BaCu$_2$ [P6/mmm] by PBE -> volumetric mass density 5.82 g cm⁻³, energy relative to the most stable decomposition products 21 meV/atom, cohesive energy (E$_{coh}$) 3.01 eV/atom, DOS at the Fermi level 0.45 per eV per atom
V2GeC [P63/mmc] by r2SCAN -> volumetric mass density 6.60 g cm⁻³, energy relative to the most stable decomposition products -34 meV/atom, cohesive energy (E$_{coh}$) 5.75 eV/atom, DOS at the Fermi level 0.62 per eV per atom [experimental value: density = 6.49 g/cm³ (theoretical density from lattice parameters)]
copper β-alumina (CuAl$_{11}$O$_{17}$) by r2SCAN -> volumetric mass density 3.49 g cm⁻³, energy relative to the most stable decomposition products 88 meV/atom, cohesive energy (E$_{coh}$) 6.24 eV/atom
SrLaPt$_2$Sb$_2$ [P-6m2] by PBEsol -> volumetric mass density 9.33 g cm⁻³, DOS at the Fermi level 0.45 per eV per atom
half-Heusler HfIrSb [F-43m] by r2SCAN -> volumetric mass density 13.09 g cm⁻³, energy relative to the most stable decomposition products -280 meV/atom, cohesive energy (E$_{coh}$) 6.39 eV/atom
CuGe$_2$P$_3$ [Cc] by r2SCAN -> volumetric mass density 4.37 g cm⁻³, energy relative to the most stable decomposition products -37 meV/atom, cohesive energy (E$_{coh}$) 3.78 eV/atom [experimental value: CuGe2P3 (phase not stated): density = 4.318 g/cm³]
YbAuTl [P-62m] by r2SCAN -> volumetric mass density 13.34 g cm⁻³, energy relative to the most stable decomposition products 19 meV/atom, cohesive energy (E$_{coh}$) 3.14 eV/atom, DOS at the Fermi level 0.98 per eV per atom
HgTa2S4 [R-3m] by r2SCAN -> volumetric mass density 7.50 g cm⁻³, energy relative to the most stable decomposition products 20 meV/atom, cohesive energy (E$_{coh}$) 5.05 eV/atom, DOS at the Fermi level 0.65 per eV per atom
NaSnN [P6$_3$mc] by r2SCAN -> volumetric mass density 4.94 g cm⁻³, energy relative to the most stable decomposition products 13 meV/atom
K$_2$Sn$_2$O$_3$ [R32] by PBEsol -> volumetric mass density 4.10 g cm⁻³ [experimental value: K2Sn2O3 (rhombohedral, R-3m): density = 3.98 g/cm³]
SrAcAlO4 [I4mm] by r2SCAN -> volumetric mass density 7.24 g cm⁻³, energy relative to the most stable decomposition products 8 meV/atom, cohesive energy (E$_{coh}$) 6.31 eV/atom
TlSnF$_3$ [R3c] by rev-vdW-DF2 -> volumetric mass density 6.24 g cm⁻³
trigonal Pd₂AuTe₃Se₃ [P31m, trigonal] by r²SCAN+rVV10 -> volumetric mass density 8.50 g cm⁻³, energy relative to the most stable decomposition products 26 meV/atom, cohesive energy (E$_{coh}$) 3.38 eV/atom, DOS at the Fermi level 0.54 per eV per atom
ZrNI [P2$_1$/c] by r²SCAN+rVV10 -> volumetric mass density 5.27 g cm⁻³, energy relative to the most stable decomposition products -131 meV/atom, cohesive energy (E$_{coh}$) 5.74 eV/atom [experimental value: ZrNI (FeOCl type, Pmmn): density = 5.31 g/cm³ (X-ray density, X-ray powder diffraction)]
Mg$_2$CdAs$_2$ [I-42d] by r²SCAN+rVV10 -> volumetric mass density 4.23 g cm⁻³, energy relative to the most stable decomposition products 73 meV/atom, cohesive energy (E$_{coh}$) 2.71 eV/atom
KLa$_2$PaO$_6$ [P-3m1] by r2SCAN -> volumetric mass density 6.64 g cm⁻³, energy relative to the most stable decomposition products 17 meV/atom, cohesive energy (E$_{coh}$) 6.74 eV/atom
YMgTl [P-62m] by r²SCAN+rVV10 -> volumetric mass density 7.03 g cm⁻³, energy relative to the most stable decomposition products -122 meV/atom, cohesive energy (E$_{coh}$) 3.30 eV/atom, DOS at the Fermi level 0.10 per eV per atom
Pd2GeTe6 [P-3m1] by r2SCAN -> volumetric mass density 7.48 g cm⁻³, energy relative to the most stable decomposition products 34 meV/atom, cohesive energy (E$_{coh}$) 3.06 eV/atom, DOS at the Fermi level 0.44 per eV per atom
YPt2Pb [P63/mmc] by r2SCAN -> volumetric mass density 13.53 g cm⁻³, energy relative to the most stable decomposition products 54 meV/atom, cohesive energy (E$_{coh}$) 5.44 eV/atom, DOS at the Fermi level 0.48 per eV per atom
rock-salt PbTe [Fm-3m] by r²SCAN+rVV10 -> volumetric mass density 8.13 g cm⁻³, energy relative to the most stable decomposition products -282 meV/atom, cohesive energy (E$_{coh}$) 3.29 eV/atom [experimental value: density = 8.2 g/cm³ (altaite, specific gravity), cohesive energy = 465 kJ/mol (heats of formation)]
Rb$_2$KScBr$_6$ [Fm-3m] by r²SCAN+rVV10 -> volumetric mass density 3.37 g cm⁻³, energy relative to the most stable decomposition products 51 meV/atom, cohesive energy (E$_{coh}$) 3.54 eV/atom
TiPd$_3$ [I4/mmm] by r2SCAN -> volumetric mass density 10.27 g cm⁻³, cohesive energy (E$_{coh}$) 4.86 eV/atom, DOS at the Fermi level 0.437 per eV per atom
ZrPtGa [F-43m] by r2SCAN -> volumetric mass density 9.88 g cm⁻³, energy relative to the most stable decomposition products 146 meV/atom, cohesive energy (E$_{coh}$) 5.67 eV/atom, DOS at the Fermi level 1.11 per eV per atom
SnBr2 [Pnma] by rev-vdW-DF2 -> volumetric mass density 5.04 g cm⁻³ [experimental value: density = 4.92 g/cm³]